Calculated properties

free-standing (100) slab of tetragonal (P42/nmc) HfO₂ with 8 cation layers, each surface loses 1 O per 37 Å² cell and gains 2 Cl per O lost, hkl referred to a 3.6 × 3.6 × 5.2 Å cell / one-shot HSE06 on r2SCAN+rVV10 orbitals and geometries (remark: not checked against measurements; it may have no barrier to the lower form; only metastable) / γ_surf (mean of both faces, relative to the crystal and free HCl and H2O at 0 K): 0.46 J/m² / excess energy over the bulk monoclinic (P21/c) polymorph and free HCl and H₂O molecules at 0 K: 285.9 meV per cation
Pca2_1 Hf₀.₅Zr₀.₅O₂ (100) slab in vacuum (12 cation layers), spontaneous polarization along c, Hf/Zr/Hf/Zr plane sequence, bare slab / one-shot HSE06 on r2SCAN+rVV10 orbitals and geometries (remark: not checked against measurements) / γ_surf (mean of both faces): 1.46 J/m² / excess energy over the monoclinic bulk crystal (space group P21/c): 259.5 meV per cation / polymorph energy of the bulk from which the slab was cut, measured from the monoclinic (P21/c) bulk: 66.1 meV per cation
Ru (P6₃/mmc, no. 194), (101̄5) surface, outer planes as cut: Ru/Ru/Ru/Ru at depths of 0.0/0.7/0.8/1.5 Å / RPBE//rev-vdW-DF2 (remark: not checked against measurements) / γ_surf: 2.71 J/m²
free-standing θ-Al₂O₃(001) slab (C2/m) with 6 cation layers, hkl for a 11.8 × 2.9 × 5.6 Å cell, 2×1 in-plane cell, +2 HCl per face per 34 Å² / LDA on r2SCAN+rVV10 geometries (remark: not checked against measurements) / γ_surf (mean of both faces, relative to the crystal and free HCl at 0 K): -0.24 J/m² / E − E(bulk R3̄c corundum + free HCl) at 0 K: 85.1 meV per cation / energy of the crystal that it was cut from relative to the bulk α (corundum, R-3c) phase: 127.8 meV per cation / reaction energy per HCl taken up by the bare film (negative if exothermic): -3.072 eV
a free-standing (100) film of 5 cation layers cut from non-polar orthorhombic (Pbcn) ZrO2, indexed on a 5.0 × 5.6 × 5.2 Å cell, bare / r2SCAN on r2SCAN+rVV10 geometries (remark: not checked against measurements; the Pbcn crystal isn't quite a minimum; it may have no barrier to the lower form; only metastable) / γ_surf (mean of both faces): 1.98 J/m² / excess energy over the monoclinic bulk crystal (space group P21/c): 846.1 meV per cation / abs(E_vac(top face) − E_vac(bottom face)): 0.00 eV
ScAl₃, (132) surface, L12 structure, unreconstructed, vicinal to (111), lowest-energy edge termination in PBEsol at midway chemical potentials, whose least coordinated atom is Sc with 6 neighbours, with 0.33 more Sc atoms per period than the crystal and its terraces would have / r2SCAN+rVV10 on rescaled PBEsol geometries (remark: not checked against measurements) / γ_surf (chemical potentials midway between the pure elements' limits): 1.76 J/m²
free-standing (2̄01) nanosheet of β-Ga₂O₃ (C2/m) containing 6 layers of cations, 12.2 x 3.0 x 5.8 Å reference cell for hkl, uncovered surfaces / r2SCAN on r2SCAN+rVV10 geometries (remark: not checked against measurements) / γ_surf (mean of both faces): 1.08 J/m² / energy relative to the bulk β (C2/m) phase: 251.9 meV per cation / abs(E_vac(top face) − E_vac(bottom face)): 0.00 eV
AlCu (C2/m, no. 12), (100) surface, outer planes as cut: Cu/AlCu/Cu/Al at depths of 0.0/1.1/2.2/2.3 Å, axes: 12.1 × 4.1 × 6.9 Å / rev-vdW-DF2 (remark: not checked against measurements) / γ_surf (at mid-range chemical potentials): 2.06 J/m² / γ_surf (Al-poor limit): 2.01 J/m² / γ_surf (Al-rich limit): 2.12 J/m²
TiSi (Pnma), (101) surface, outer planes as cut: Si/Si/TiSi/Ti at depths of 0.0/0.8/1.2/2.2 Å, axes: 6.5 × 3.6 × 5.0 Å / RPBE//rev-vdW-DF2 (remark: not checked against measurements) / γ_surf (at mid-range chemical potentials): 1.91 J/m²
PtSi (Pnma), (011) surface, outer planes as cut: Pt2/Si2/Si2/Pt2 at depths of 0.0/0.9/1.9/2.7 Å, axes: 5.7 × 3.6 × 6.0 Å / RPBE//rev-vdW-DF2 (remark: not checked against measurements) / γ_surf: 1.46 J/m²
free-standing (112)-oriented anatase TiO₂ film (I41/amd, 6 cation layers thick), substitutional NH on O sites, 1 per side per 29 Å² cell / r2SCAN on r2SCAN+rVV10 geometries (remark: not checked against measurements) / γ_surf (mean of both faces, relative to the crystal and free NH3 and H2O at 0 K): 1.61 J/m² / reaction energy relative to the bare film per O replaced by NH, with NH₃ consumed and H₂O released (negative if favorable): 1.123 eV
a free-standing (101) film of 6 cation layers cut from rutile (P42/mnm) GeO2, 2×1 cell, with 2 HCl taken up on each face per 46 Å² cell / LDA on r2SCAN+rVV10 geometries (remark: not checked against measurements) / γ_surf (mean of both faces, relative to the crystal and free HCl at 0 K): 0.59 J/m² / E − E(bulk P42/mnm rutile + free HCl) at 0 K: 142.6 meV per cation / reaction energy per HCl taken up by the bare film (negative if exothermic): -1.955 eV
a free-standing (100) film of 5 cation layers cut from rock salt (Fm-3m) GaN, bare / PBEsol on r2SCAN+rVV10 geometries (remark: not checked against measurements) / γ_surf (mean of both faces): 1.05 J/m² / total energy with respect to the bulk wurtzite structure (space group P63mc): 1105.6 meV per cation / energy of the crystal that it was cut from relative to the bulk wurtzite (P63mc) phase: 873.2 meV per cation / abs(E_vac(top face) − E_vac(bottom face)): 0.01 eV
CoSi (P2₁3, no. 198), (110) surface, outer planes as cut: Si/CoSi/Co/Co at depths of 0.0/0.6/1.2/1.5 Å / r2SCAN+rVV10//rev-vdW-DF2 (remark: not checked against measurements) / γ_surf: 2.38 J/m²
free-standing (110) film of 5 cation layers cut from zinc blende (F-43m) AlN, 4.4 x 4.4 x 4.4 Å reference cell for hkl, uncovered surfaces / one-shot HSE06 on r2SCAN+rVV10 orbitals and geometries (remark: not checked against measurements) / γ_surf (mean of both faces): 2.47 J/m² / total energy with respect to the bulk wurtzite structure (space group P63mc): 880.4 meV per cation / energy of the crystal that it was cut from relative to the bulk wurtzite (P63mc) phase: 51.4 meV per cation
HfSi (Pnma, no. 62), (011) surface, outer planes as cut: Hf2/Si2/Si2/Hf2 at depths of 0.0/0.8/1.5/2.3 Å, axes: 6.9 × 3.8 × 5.2 Å / r2SCAN+rVV10//rev-vdW-DF2 (remark: not checked against measurements) / γ_surf: 2.53 J/m²
TiAl₃ (I4/mmm, no. 139), (112) surface, axes: 3.8 × 3.8 × 8.6 Å / rev-vdW-DF2 (remark: not checked against measurements) / γ_surf: 1.67 J/m²
unsupported (0001) nanosheet of 2 cation layers taken from the wurtzite polymorph of ZnO (P6_3mc), (2×2) cell, OH⁻(ads) on the (+) face, H⁺(ads) on the (−) face, 2 of each per 36 Å² / r2SCAN on r2SCAN+rVV10 geometries (remark: not checked against measurements) / γ_surf (mean of both faces, relative to the crystal and free H2O at 0 K): 0.46 J/m² / ΔE vs. bulk WZ (P63mc) + free H₂O at 0 K: 261.5 meV per cation
AlNi (Pm3̄m, no. 221), (111) surface, outer planes as cut: Al/Ni/Al/Ni at depths of 0.0/0.8/1.7/2.5 Å / rev-vdW-DF2 (remark: not checked against measurements) / γ_surf (at mid-range chemical potentials): 1.99 J/m² / γ_surf (Al-poor limit): 2.14 J/m² / γ_surf (Al-rich limit): 1.85 J/m²
ZrSi₂ (Cmcm, no. 63), (110) surface, outer planes as cut: Si/Si/Si/Si at depths of 0.0/0.7/1.1/1.8 Å, axes: 3.7 × 14.8 × 3.7 Å / rev-vdW-DF2 (remark: not checked against measurements) / γ_surf (at mid-range chemical potentials): 1.91 J/m² / γ_surf (Si-poor limit): 1.97 J/m² / γ_surf (Si-rich limit): 1.85 J/m²
TaSi₂ (P6₄22, no. 181), (101̄2) surface, outer planes as cut: TaSi/Si/Si/Si at depths of 0.0/0.4/0.8/0.9 Å / optB88-vdW//rev-vdW-DF2 (remark: not checked against measurements) / γ_surf (at mid-range chemical potentials): 2.52 J/m²
a free-standing (001) film of 16 cation layers cut from rutile (P42/mnm) SnO2, bare / r2SCAN on r2SCAN+rVV10 geometries (remark: not checked against measurements) / γ_surf (mean of both faces): 2.14 J/m² / excess energy over the rutile-type (P42/mnm) bulk crystal: 376.4 meV per cation / abs(E_vac(top face) − E_vac(bottom face)): 0.00 eV
AlPd (P2₁3, no. 198), (201) surface, outer planes as cut: Al/Al/Al/Pd at depths of 0.0/0.4/0.7/0.9 Å / r2SCAN+rVV10//rev-vdW-DF2 (remark: not checked against measurements) / γ_surf (at mid-range chemical potentials): 2.01 J/m²
Pd₂Si (P6̄2m, no. 189), (202̄1) surface, outer planes as cut: Pd/Pd/Si/Pd at depths of 0.0/0.6/0.7/1.0 Å / rev-vdW-DF2 (remark: not checked against measurements) / γ_surf (at mid-range chemical potentials): 1.68 J/m² / γ_surf (Si-poor limit): 1.64 J/m² / γ_surf (Si-rich limit): 1.73 J/m²